DFT results

crystal  case  theory  remark  result  expt.
rock-salt lead telluride  +2% [001] uniaxial strain  GW (G₀W₀@PBE)  -  computed minimum direct energy gap 1.163 eV  unstrained PbTe (rocksalt, Fm-3m): smallest direct gap = 0.32 eV (300 K, direct)
AsCrS4  2D sheet, +2.25% equibiaxial in-plane strain  SCAN  not the ground state  E_vac − E_CBM 5.7 eV  -